Simulation summary

Crystal & Symmetry & System & Method & Remark & Result \\
\hline
chlorine-on-oxygen substitutional defect in InGaZnO$_{4}$ (amorphous, low density, 5.24 g/cm³) & - & O site originally coordinated by two Ga at 1.86 and 1.90 Å and two Zn at 2.03 and 2.27 Å & r2SCAN meta-GGA & a learned potential made the glass; not checked against measurements; one site in one model; one of its charges may have a lower form; the ion has left its site, so it's more like an interstitial near a neutral vacancy; it settled at another place or with other bonds; includes a lasting rearrangement of the glass; a lower form of another sort isn't counted & (1+/1-) CTL below the CBM -0.59 eV \\
the reaction ZrF2* + H* → ZrF* + HF* on Al-terminated D023-ZrAl3(110) & - & - & optB88-vdW//rev-vdW-DF2 & this method puts whole depositions too far uphill & ΔE of reaction with adsorbates at infinite separation 2.13 eV \\
As-doped GaN (P63mc, 6.25% of N sites substituted, 2.7×10²¹ cm⁻³) & - & periodically doped with neutral impurities, r2SCAN cell parameters from before doping, excluding SOC & TASK on r2SCAN geometries & not checked against measurements & v$_{doped}$/v$_{undoped}$ (conduction band velocity, supercell folding corrected, at the filling level for one electron per dopant) 0.99; fraction of spectral weight remaining in the unfolded conduction band at the one-electron-per-dopant filling level 70 %; As character of the conduction band at the Fermi level corresponding to one electron per dopant 0.5 %; projected weight of the undoped conduction band on the atom to be replaced, at the level one electron per dopant would reach 4.0 % \\
wurtzite gallium(III) nitride & - & $\mathrm{V_{Ga}}$–$\mathrm{Be_{Ga}}$, total magnetic moment 1 μB for q = +1 and 0 μB for q = 0, metastable configuration at q = 0 & r2SCAN meta-GGA & the same atoms are lower as another defect; a lower electronic state was found; such values missed their lab check & relaxation energy in charge state +1, from the equilibrium geometry of charge state 0 0.55 eV; Huang–Rhys factor on the q = +1 potential energy surface, starting from the q = 0 structure 12; effective phonon energy at charge +1, +1/0 configuration coordinate 39 meV; relaxation energy in charge state 0, from the equilibrium geometry of charge state +1 0.57 eV; Huang–Rhys factor on the q = 0 potential energy surface, starting from the q = +1 structure 12; effective phonon energy at charge 0, +1/0 configuration coordinate 41 meV \\
gas-phase reaction of Mo(CH$_{2}$CHCHCH$_{2}$)$_{2}$ with SiH$_{2}$Cl$_{2}$ giving the oxidative-addition product Mo(CH$_{2}$CHCHCH$_{2}$)$_{2}$(SiH$_{2}$Cl)Cl & - & - & transition-state theory with Eckart tunneling on ωB97M-V//ωB97X-D3(BJ) & this method missed its lab check on rates; in ωB97M-V at 300 °C it's limited by collisions, so only an upper bound; needs a change of spin, so may be far slower; another path, which needs no crossing of spins, may set the rate; overstated, as the saddle lies below the reactants; may be far slower at low pressure & log10 of the high-pressure-limit rate constant (cm³ molecule⁻¹ s⁻¹) for the singlet pathway at 100 °C -9.6; log10 of the high-pressure-limit rate constant (cm³ molecule⁻¹ s⁻¹) for the singlet pathway at 200 °C -9.5; log10 of the high-pressure-limit rate constant (cm³ molecule⁻¹ s⁻¹) for the singlet pathway at 300 °C -9.5; log10 of the high-pressure-limit rate constant (cm³ molecule⁻¹ s⁻¹) for the singlet pathway at 400 °C -9.8 \\
alpha-quartz silicon dioxide & - & $\mathrm{V_{Si}}$–$\mathrm{P_{Si}}$, net spin moment: 2 μB for charge +1, 1 μB for charge 0 & DD-r2SCAN & one vibration describes it poorly; from an extrapolated curve; such barriers missed their lab check, and real ones can be far lower & classical barrier for hole capture at charge state 0 (configuration-coordinate diagram) 0.84 eV \\
rutile stannic oxide & - & point defect $\mathrm{V_{Sn}}$, total magnetic moment 0 μB for q = 0 and 1 μB for q = -1, metastable configuration at q = 0 & DD-r2SCAN & the same atoms are lower as another defect; a lower electronic state was found; from an extrapolated curve; such values missed their lab check & relaxation energy in charge state -1, from the equilibrium geometry of charge state 0 4.49 eV \\
diamond(100)-(2×1) with 1 H per dimer carbon (2 per dimer) & - & etch step (*C)2(*CH)CH + H2O(g) → (*C)(*CH)CH(OH) + *CH (H2O breaking the C-C back bond), simulation cell of 1.01 nm² & r2SCAN+rVV10 & this method missed its lab check on barriers & E(TS) − E(adsorbed reactants) 5.11 eV; E$_{TS}$ (relative to separated reactants) 4.97 eV; backward barrier 1.48 eV; overall reaction barrier, taken as the greatest climb from any state to one after it 5.11 eV \\
bare Pt(111) surface & - & reaction N2H4 → NH2* + NH2* (dissociative adsorption), A = 1.07 nm² per surface cell & r2SCAN+rVV10 & not checked against measurements; its electronic state is in doubt & adsorption energy of the reactant before it reacts (negative values mean binding) -1.71 eV; reaction energy relative to the separated reactants, product at the best site found -2.19 eV \\
reaction NbCp2* + H* → Nb(Cp)* + CpH* on Si-terminated NbSi2(10-12) & - & - & harmonic transition-state theory on RPBE//rev-vdW-DF2 & an adsorbate's ring lies on the surface, and has nearly left its metal; a lower path, on which other bonds change too, may exist; the barrier may be far too high, as the path may not begin at the reactant's lowest pose; the path's real top is probably higher; only an estimate, as no saddle converged & log10 of the forward rate constant in s⁻¹ at 200 °C, per site at unit coverages 0.2; log10 of the forward rate constant in s⁻¹ at 300 °C, per site at unit coverages 2.5; log10 of the forward rate constant in s⁻¹ at 400 °C, per site at unit coverages 4.1 \\
Co at the Rh/TaN coincidence phase boundary, (111) plane of Rh against the N-terminated (0001) plane of WC-type TaN & - & Γ = 1/1.00 atoms/nm², 16:13 interface supercell, twisted by 13.9°, TaN lattice strained 1.5% and 1.5% & r2SCAN meta-GGA & not checked against measurements; an idealized interface, with no sites tried inside the TaN; the host has moments that may be an artifact; the fracture surfaces are metastable & surface segregation energy, substitutional solute in bulk Rh to the Rh fracture surface, negative if bound -0.23 eV \\
transition state of the gas-phase abstraction Ru(Me-amd)2(CO)2 + CH3 → Ru(CH3NC(CH2)NCH3)(Me-amd)(CO)2 + CH4 & - & doublet path; Me-amd: N,N'-dimethylacetamidinate & ωB97X-D3(BJ) & - & C···H separation in the bond undergoing cleavage 1.30 Å; C-H Mayer bond order (breaking bond) 0.55; C-H distance (forming bond) 1.39 Å; C–H Mayer bond order (forming bond) 0.50 \\
Ti_3/C54-TiSi$_{2}$(001) (bare) & - & putative ground state, reactive adsorption included & r2SCAN+rVV10 & may include a change of the surface itself; it reacts with the surface, and a lower structure may well be missing; the thin slab distorts; the surface is metastable, as it has a lower form & shortest Ti-Ti internuclear distance in the cluster 2.67 Å; d$_{min}$(Si_surf) 2.49 Å; Q$_{Bader}$ of the cluster 2.74 e; net Hirshfeld spin moment of the cluster 1.0 μB; cluster–support adhesion energy, E$_{adh}$ (gas-phase cluster fixed in the adsorbed geometry as reference, positive for binding) 12.84 eV \\
beta-Ga2O3 & C2/m & Hg on Ga's site, charge +1, spin 1, on the Ga site with 6 O at a mean 2.00 Å, about Cs symmetry & r2SCAN on HSE06 geometries & - & net unpaired spin on all gallium atoms combined -0.01 electrons; net unpaired spin on all mercury atoms combined 0.41 electrons; net unpaired spin on all oxygen atoms combined 1.60 electrons \\
O3 adsorbed on chlorinated α-Al2O3(0001), with 5.1 terminal Cl and 5.1 bridging OH per nm² & - & coverage 0.73 per nm², intact & rev-vdW-DF2//r2SCAN+rVV10 & not checked against measurements & adsorption energy, negative when adsorption is favourable -0.33 eV \\
AlN(0001):NH$_{2}$(0.75 ML)+NH$_{3}$(0.25 ML) on top Al atoms & - & recoil ejection of Al(NH3) from the surface, whole Al(NH$_{3}$) group kicked along the outward surface normal, 3 Al–N bonds to the surface, group's Al atom 2.54 Å below the topmost atom, 1.00 nm² cell, 0 K & HSE06 on r2SCAN geometries & not checked against measurements & rigid separation energy of neutral Al(NH$_{3}$) from the surface (no atoms relaxed) 14.08 eV \\
H-terminated Ge(110) (one H per top Ge atom) with 4.4 H per nm² replaced by Br & - & surface area of 1.36 nm² per cell & RPBE//r2SCAN+rVV10 & r2SCAN+rVV10 missed its lab check on level shifts & surface-modification-induced change in vacuum level relative to the electrostatic potential at the slab center 0.96 eV \\
V_O near the interface of orthorhombic HfO$_{2}$ with its (100) face on amorphous SiO$_{2}$ & - & 5.9 Å from interface 2 in a-SiO$_{2}$, coordinated by 2 Si & HSE06 hybrid DFT & one site in one model; a metastable level; this method missed its lab check & (+1/0) charge transition level above the a-SiO$_{2}$ VBM 1.22 eV; (+1/0) charge transition level below the CBM of amorphous SiO$_{2}$ 6.25 eV \\
amorphous indium gallium zinc oxide with an atomic ratio of In:Ga:Zn = 3:1:1 & - & In atom (bonded to 5 O and 1 H; to 5 O without the defect; 1.93 Å from the defect) at interstitial H (charge -1; as H on metal; nearest metals In at 1.9 Å, In at 1.9 Å, Ga at 3.2 Å, Ga at 3.3 Å and Ga at 3.3 Å) & LAK on r2SCAN geometries & such values missed their lab check, which had only other elements; a learned potential made the glass; usually not the lowest form at this charge & ¹¹⁵In quadrupole coupling C_Q (eQV_zz/h) -157 MHz \\
bare β-Mo$_{2}$N(001) & - & ordered monolayer of the thiol C8H18S (R-SH → RS* + ½ H2, R = octyl) & optB88-vdW on rev-vdW-DF2 geometries & not checked against measurements; r2SCAN+rVV10's magnetism here may be an artefact; the uncoated surface has a lower, rebuilt form; a small difference, which magnifies errors & reaction energy ΔE$_{r}$ per molecule inserted into the monolayer (from 3.69 to 5.54 molecules/nm², negative if downhill) -2.5 eV \\
single Ge adatom, θ-TaN(0001) with full NH coverage in place of the next N & - & - & rev-vdW-DF2 & the same calculation in r2SCAN+rVV10 missed its lab check on barriers; an idealized termination & E$_{d}$ (hopping, easiest direction) 0.435 eV \\
InN in the P63mc structure containing 8.9×10²⁰ carbon impurities per cubic centimeter on 2.78% of the indium lattice positions & - & periodic array of neutral dopants, at the undoped r2SCAN lattice, site symmetry m & r2SCAN meta-GGA & not checked against measurements & ⟨d$_{NN}$⟩ around C 1.830 Å; length of the shortest bond to carbon 1.409 Å; longest bond length around C 3.082 Å; shift of C away from its nominal lattice site 0.69 Å; average nearest-neighbor distance of the replaced atom in the undoped crystal 2.163 Å; mean Δa/a$_{0}$ (free cell) -0.344 % \\
reaction Ir(cod)(Cp)* → Ir(cod)* + (Cp)* on Ir(111) precovered with 7.4 O per nm² & - & 1.61 nm² cell, cod: 1,5-cyclooctadiene & rev-vdW-DF2 & this method missed its lab check on clean surfaces' barriers; any barrier to entering the layer is left out; DFT didn't follow the whole path & apparent activation barrier, referenced to the gas-phase reactant 0.28 eV \\
amorphous In-Ga oxide (In:Ga = 1:5) & - & O atom (bonded to 1 In and 2 Ga; 3.74 Å from the defect) at interstitial H (charge -1; as a hydroxyl; nearest metals Ga at 2.4 Å, Ga at 2.7 Å, In at 2.7 Å, Ga at 2.8 Å and In at 3.2 Å) & HSE06 on r2SCAN geometries & such values missed their lab check; a learned potential made the glass; it may ionize in a larger cell; metals trap two of the electrons, and in HSE06 such forms are almost never as stable as charge +1 & nuclear quadrupole coupling constant C_Q of ¹⁷O 6.19 MHz \\
amorphous TeO2 & - & reaction Te-O + HF → Te-F + H-O of one molecule with one Te-O bond, at one 2.13 Å bond picked as typical, with the attacked Te bonded to 4 O, and the leaving O to 2 Te at an angle of 132° to the bond, in the product & r2SCAN+rVV10 & a learned potential made the glass; other bonds change too; the molecule splits at another bond first; the attacked bond doesn't fully break & Bader atomic charge Q of the attacked tellurium centre 2.41 e; leaving O Bader charge -1.22 e; net atomic charge of the molecule's F from Bader analysis -0.75 e; Bader effective charge of the H atom that undergoes transfer 0.66 e \\
bromine-modified monoclinic ZrO$_{2}$($\bar{1}$11) (formerly bare, O substituted by 2 Br, 5.3 per nm²) & - & recoil ejection of ZrBr2 from the surface, centre-of-mass kick of 12.04 eV on ZrBr$_{2}$ along the outward normal, anchored by 2 Zr-O and 2 Zr-Br bonds, Zr 1.93 Å under the highest atom, 1.33 nm² cell, 0 K, one trajectory, fragment defined as the kicked atoms plus attached ligands, excluding any that came off & r2SCAN molecular dynamics & may be off, as the trajectory didn't conserve energy well & perpendicular kinetic energy of the ejecting fragment, t = 167.42 fs 2.60 eV; perpendicular kinetic energy of the ejecting fragment, t = 202.58 fs 2.05 eV; perpendicular kinetic energy of the ejecting fragment, t = 245.78 fs 1.54 eV; perpendicular kinetic energy of the ejecting fragment, t = 292.1 fs 1.40 eV \\
pristine Mo(110) & - & C atom (bonded to 3 C and O) of intact adsorbed tBuOH, 0.89 nm⁻² coverage & RPBE ΔSCF on r2SCAN+rVV10 geometries & not checked against measurements & core-level C 1s binding-energy shift (relative to C bonded to O and 3 C in gaseous tBuOH, after adding the adsorbate-free surface's work function) -0.67 eV \\
tetragonal strontium titanium oxide & I4/mcm, #140 & point defect $\mathrm{Pt_{Ti}}$, net spin moment: 1 μB for charge +1, 0 μB for charge 0 & HISS & depends on the cell's size; may include a distortion of the host itself; such values missed their lab check & vertical emission energy for recombination of a conduction band electron with the defect in charge state +1 2.32 eV; Franck-Condon photoionization energy for hole release from charge +1 1.73 eV \\
amorphous indium gallium zinc oxide with an atomic ratio of In:Ga:Zn = 2:1:1 & - & Ga atom (bonded to 4 O; 3.04 Å from the defect) at an O vacancy with one H 2.3 Å away (charge -1; as H on metal; the missing O was bonded to 1 In and 2 Ga; the metals nearest to the vacant site are Ga at 1.7 Å, In at 1.7 Å, Ga at 2.2 Å, Zn at 3.2 Å and In at 3.2 Å) & HSE06 on r2SCAN geometries & such values missed their lab check; a learned potential made the glass; it may ionize in a larger cell; metals trap two of the electrons, and in HSE06 such forms are almost never as stable as charge +1 & gallium-71 quadrupolar coupling C_Q 22.8 MHz \\
WOCl$_{3}$–Cl bond-breaking step WOCl$_{4}$* → WOCl$_{3}$* + Cl* on Si-terminated t-WSi$_{2}$(112) with 3.2 N(CH$_{3}$)$_{2}$ nm⁻² preadsorbed & - & in-plane cell area 1.24 nm² & r2SCAN+rVV10//rev-vdW-DF2 & the same calculation in rev-vdW-DF2 missed its lab check on clean surfaces' barriers; the layer rearranges into a higher form than its reference, and a lower one may exist; any barrier to entering the layer is left out & apparent activation barrier, referenced to the gas-phase reactant -1.42 eV \\
gaseous IrCp(NCMe) & - & name: (acetonitrile)(cyclopentadienyl)iridium & binary-encounter-Bethe (BEB) theory on Hartree-Fock orbitals with an ωB97M-V threshold & not checked against measurements & total electron-impact ionization cross section at the peak 22.4 Å²; electron energy E$_{max}$ at peak ionization cross section 76 eV \\
HfF4(-111) & - & ligand transfer F* + Hacac → acac* + HF, which hands acac to a top Hf atom (originally bonded to 6 F), 1.78 nm² cell & r2SCAN+rVV10 & - & zero-point energy contribution to the activation energy from the adsorbed state -0.10 eV; zero-point contribution to the energy of the transition state above the separated reactants -0.06 eV; ZPE contribution to the adsorption energy of the unreacted adsorbed state 0.05 eV; zero-point energy correction to the reaction energy, from separated reactants to separated products -0.09 eV \\